Calculated properties

* Sc3Au4Sn4 (Immm): r2SCAN meta-GGA permittivity at 633 nm (ε1) 4.2, permittivity at 633 nm (ε2) 26